Computed values

We ran HISS on a Mg$_\text{Hf}$-Ti$_\text{Hf}$ pair in m-HfO$_2$ (total magnetic moment 0 μB for q = 0 and 1 μB for q = -1, metastable configuration at q = -1) (remark: one charge is never the lowest (negative U); this method missed its lab check) and found that its transition level above valence band (0/-1) is 3.90 eV and its transition level below conduction band (0/-1) is 2.67 eV. We ran HSE06 on a C$_\text{O}$-Cu$_\text{i}$ pair in alpha-quartz SiO$_2$ (No. 154) (total magnetic moment 0 μB for q = +3 and 1 μB for q = +2, metastable configuration at q = +2) (remark: the same atoms are lower as another defect; the pair isn't bound at some charges; an unsure charge correction) and found that its transition level above valence band (+3/+2) is 1.30 eV and its transition level below conduction band (+3/+2) is 6.52 eV. We ran G0W0@r²SCAN + r²SCAN relaxation energies on interstitial Mo in MgZn3Se4 (P-43m) (an ordered alloy) (remark: a lower state may be missing; less sure for a partly filled d or f shell; the host's gap may be too narrow; not converged with the cell's size; not checked against measurements) and found that its transition level above valence band (+1/0) is 2.52 eV. When a Cd$_\text{Ga}$-Mg$_\text{Ga}$ pair in 3C-GaP (ground-state configuration in each charge state) is calculated with r2SCAN (remark: the pair may not be bound; not checked against measurements), the transition level above valence band (-1/-2) is 0.38 eV, the pressure coefficient of the transition level's height above the valence band (-1/-2) is 3 meV/GPa and the pressure coefficient of the transition level's depth below the conduction band (-1/-2) is -22 meV/GPa. We ran r2SCAN on a single interstitial Rh atom in a-Si$_2$N$_2$O (averaged over the lowest-energy site in each cell) (remark: not checked against measurements; a learned potential made the glass; the guest binds to a flaw of the glass in some cells) and found that its transition level above valence band (+2/+1) is 0.04 eV, its transition level above valence band (+1/0) is 0.71 eV and its transition level above valence band (0/-1) is 1.66 eV. When C on N's site next to C on N's site in wurtzite AlN (P63mc) (in its lowest form at each charge) is calculated with DD-r²SCAN (remark: the spin is unsure; not checked against measurements), the transition level above valence band (+2/0) is 1.82 eV, the pressure coefficient of the transition level's height above the valence band (+2/0) is -19 meV/GPa and the pressure coefficient of the transition level's depth below the conduction band (+2/0) is 63 meV/GPa. When interstitial W in ferroelectric LiTaO3 (R3c) is calculated with DD-RSH-CAM (remark: a lower state may be missing; spin-orbit coupling matters here, and is left out; less sure for a partly filled d or f shell; the guest may have taken a host atom's site; this method missed its lab check), the transition level above valence band (+2/0) is 5.30 eV and the transition level below conduction band (+2/0) is 1.24 eV. When a C$_\text{i}$-O$_\text{i}$ pair in 4H-SiC (total magnetic moment 0 μB for q = 0 and 1 μB for q = -1, metastable configuration at q = 0) is calculated with HISS (remark: this method missed its lab check), the transition level above valence band (0/-1) is 2.08 eV and the transition level below conduction band (0/-1) is 1.60 eV. When a C$_\text{N}$-V$_\text{N}$ pair in beta-Si$_3$N$_4$ (No. 176) (on N bonded to 3 Si at 1.74 Å on average and N bonded to 3 Si at 1.74 Å on average, magnetization 0 μB per cell at charge -2 and 1 μB per cell at charge -3) is calculated with DD-r²SCAN (remark: the pair isn't bound at some charges), the transition level above valence band (-2/-3) is 6.17 eV and the transition level below conduction band (-2/-3) is 0.78 eV. We ran DD-r²SCAN on the Li$_\text{C}$ defect in cubic diamond (C) (total spin moment of 1 μB in the -2 charge state and 0 μB in the -3 charge state) (remark: an unsure charge correction) and found that its transition level above valence band (-2/-3) is 4.44 eV and its transition level below conduction band (-2/-3) is 1.15 eV. When the N$_\text{O}$ defect in anatase (TiO$_2$) (total spin moment of 0 μB in the +7 charge state and 1 μB in the +6 charge state) is calculated with HISS (remark: it has rearranged away from the named sites; the same atoms are lower as another defect; one charge is never the lowest (negative U); an unsure charge correction; this method missed its lab check), the transition level above valence band (+7/+6) is 2.33 eV and the transition level below conduction band (+7/+6) is 2.14 eV. We ran r2SCAN on the N$_\text{O}$ defect in monoclinic ZrO$_2$ (3-fold Zr-coordinated O site, mean distance 2.09 Å, total magnetic moment 1 μB for q = +2 and 0 μB for q = +1, metastable configuration for q = +1) (remark: it has rearranged away from the named sites; one charge is never the lowest (negative U); this method missed its lab check) and found that its transition level above valence band (+2/+1) is 1.36 eV and its transition level below conduction band (+2/+1) is 2.79 eV. When Sb on Si's site next to a vacancy of Si in zinc-blende SiGe (F-43m) (an ordered alloy, net spin 0 μB at charge +1 and 1 μB at charge 0) is calculated with r2SCAN (remark: the same atoms are lower as another defect; the spin is unsure; this method missed its lab check), the transition level above valence band (+1/0) is 0.10 eV and the transition level below conduction band (+1/0) is 0.67 eV. When the F$_\text{i}$ defect in ZnMgO$_2$ (No. 26) (atomically ordered alloy) is calculated with r²SCAN with HSE06 band edges + a polaron self-interaction correction (remark: a lower state may be missing; a charge may not be stable; the host's gap may be too narrow; the carriers probably lie mostly on the host's atoms), the transition level above valence band (0/-1) is 1.70 eV and the transition level below conduction band (0/-1) is 2.17 eV. We ran r²SCAN with HSE06 band edges on Fe on Zr's site in HfZrO4 (P-1) (an ordered alloy) (remark: less sure for a partly filled d or f shell; a charge may not be stable; the host's gap may be too narrow; this method missed its lab check) and found that its transition level above valence band (+1/0) is 1.06 eV, its transition level below conduction band (+1/0) is 4.32 eV, its transition level above valence band (0/-1) is 1.21 eV and its transition level below conduction band (0/-1) is 4.17 eV. We ran HISS on an In$_\text{Zn}$-H$_\text{i}$ pair in wurtzite ZnO (total magnetic moment 1 μB for q = +1 and 0 μB for q = 0, metastable configuration at q = 0) (remark: one charge is never the lowest (negative U); the pair isn't bound at some charges; this method missed its lab check) and found that its transition level above valence band (+1/0) is 3.00 eV and its transition level below conduction band (+1/0) is 0.46 eV. We ran DD-r²SCAN on the H$_\text{i}$ defect in MgO (No. 225) (total spin moment of 0 μB in the +1 charge state and 1 μB in the 0 charge state) (remark: one charge is never the lowest (negative U)) and found that its transition level above valence band (+1/0) is 6.65 eV and its transition level below conduction band (+1/0) is 1.98 eV. When the Rh$_\text{Zr}$ defect in zircon (ZrSiO$_4$) is calculated with r²SCAN with HSE06 band edges (remark: less sure for a partly filled d or f shell; the host's gap may be too narrow), the transition level above valence band (+2/+1) is 0.64 eV, the transition level below conduction band (+2/+1) is 5.81 eV, the transition level above valence band (+1/0) is 1.11 eV, the transition level below conduction band (+1/0) is 5.34 eV, the transition level above valence band (0/-1) is 2.04 eV and the transition level below conduction band (0/-1) is 4.41 eV. We ran DD-RSH-CAM on the Ta$_\text{i}$ defect in AlInP$_2$ (No. 115) (remark: a lower state may be missing; spin-orbit coupling matters here, and is left out; less sure for a partly filled d or f shell; this method missed its lab check) and found that its transition level above valence band (+4/+2) is 0.31 eV, its transition level below conduction band (+4/+2) is 2.07 eV, its transition level above valence band (+2/+1) is 1.23 eV, its transition level below conduction band (+2/+1) is 1.14 eV, its transition level above valence band (+1/0) is 1.83 eV and its transition level below conduction band (+1/0) is 0.55 eV. We ran r2SCAN on Mn on Ga's site next to S on N's site in wurtzite GaN (P63mc) (net spin 3 μB at charge +2 and 4 μB at charge +1) (remark: the pair isn't bound at some charges; this method missed its lab check) and found that its transition level above valence band (+2/+1) is 0.25 eV and its transition level below conduction band (+2/+1) is 2.12 eV. When the Cd$_\text{Ge}$ defect in diamond-cubic Ge (ground-state configuration in each charge state) is calculated with DD-r²SCAN, the transition level above valence band (0/-1) is 0.07 eV, the pressure coefficient of the transition level's height above the valence band (0/-1) is 2 meV/GPa and the pressure coefficient of the transition level's depth below the conduction band (0/-1) is 47 meV/GPa. In the lab, Ge (Fd-3m) shows a defect level above the valence band of 0.06 eV (for Cd, 300 K, acceptor). When the Na$_\text{Al}$ defect in Al$_7$BN$_8$ (No. 8) (ordered compound, not a random alloy, Wyckoff site 4b, 4 × N at d$_{avg}$ = 1.90 Å) is calculated with DD-RSH-CAM (remark: a lower state may be missing), the transition level above valence band (-1/-2) is 2.48 eV and the transition level below conduction band (-1/-2) is 3.41 eV. We ran G0W0@r²SCAN + r²SCAN relaxation energies on Bi on Ga's site in Ga7AlAs8 (F-43m) (an ordered alloy, on the 4a site with 4 As neighbours at a mean 2.46 Å) (remark: spin-orbit coupling matters here, and is left out; a charge may not be stable; not converged with the cell's size; not checked against measurements) and found that its transition level above valence band (+2/+1) is 0.40 eV. We ran HSE06 on an Ag$_\text{Si}$-H$_\text{i}$ pair in diamond cubic Si (No. 227) (ground-state configuration in each charge state) (remark: the spin is unsure) and found that its transition level above valence band (+1/0) is 0.22 eV, its pressure coefficient of the transition level's height above the valence band (+1/0) is 30 meV/GPa and its pressure coefficient of the transition level's depth below the conduction band (+1/0) is -47 meV/GPa.